Cs2Rb2OAt2 [I4/mmm]
functional: PBEsol
remark: without LO-TO splitting
highest optical phonon frequency at Γ: 244 cm-1

Sc2InN [Cmcm]
functional: PET-OMAD-S (machine-learned potential)
remark: without LO-TO splitting
highest optical phonon frequency at Γ: 479 cm-1

LiBaBi [P6_3/mmc]
functional: vdW-DF-cx
remark: without LO-TO splitting
highest optical phonon frequency at Γ: 344 cm-1

SrCaGe [P-62m]
functional: PBEsol
remark: without LO-TO splitting
highest optical phonon frequency at Γ: 210 cm-1

MgPt3O8 [R-3m]
functional: MACE-MPA-0+D3(BJ) (machine-learned potential)
remark: without LO-TO splitting
highest optical phonon frequency at Γ: 568 cm-1

V4WIr5 [P4/mmm]
functional: PET-OMat-S (machine-learned potential)
remark: without LO-TO splitting
highest optical phonon frequency at Γ: 292 cm-1

CaIr2GaSi [P4/nmm]
functional: PBEsol
remark: without LO-TO splitting
highest optical phonon frequency at Γ: 468 cm-1

IrCo5 [Cm]
functional: PBEsol
remark: without LO-TO splitting
highest optical phonon frequency at Γ: 308 cm-1

CdZn4S3Te2 [Imm2]
functional: MACE-MPA-0+D3(BJ) (machine-learned potential)
remark: without LO-TO splitting
highest optical phonon frequency at Γ: 287 cm-1

MgGeN2 [P21/c]
functional: PBEsol
remark: without LO-TO splitting
highest optical phonon frequency at Γ: 793 cm-1

IrPdGe [P4/nmm]
functional: MACE-MPA-0 (machine-learned potential)
remark: without LO-TO splitting
highest optical phonon frequency at Γ: 269 cm-1

Pt5Cu7 [C2/m]
functional: PET-OMat-S (machine-learned potential)
remark: without LO-TO splitting
highest optical phonon frequency at Γ: 220 cm-1

Mn4CuAl5 [P4/mmm]
functional: r2SCAN
remark: without LO-TO splitting
highest optical phonon frequency at Γ: 324 cm-1

Ba2MnB2O6 [C2/m]
functional: PET-OMat-S (machine-learned potential)
remark: not the ground state; without LO-TO splitting
highest optical phonon frequency at Γ: 1177 cm-1

HfZrCS [R3m]
functional: PBEsol
remark: without LO-TO splitting
highest optical phonon frequency at Γ: 592 cm-1

LaAu3As2 [P-1]
functional: PBEsol
remark: without LO-TO splitting
highest optical phonon frequency at Γ: 203 cm-1